Calculated properties

Formula	Space group	Theory	Result
Ge2Si5H2	Cm	r²SCAN+D4	calculated least direct gap 1.14 eV
(NO2)IrF6	Cmmm	DFT-HSE06	calculated least direct gap 2.08 eV
rhombohedral Cr1 O6 Sc3	R-3, No. 148	DFT-HSE06	calculated least direct gap 5.03 eV
triclinic In6 Li6 Mg6 Se1 Te17	P1, No. 1	DFT-HSE06	calculated least direct gap 2.41 eV; calculated band gap with spin-orbit coupling 2.16 eV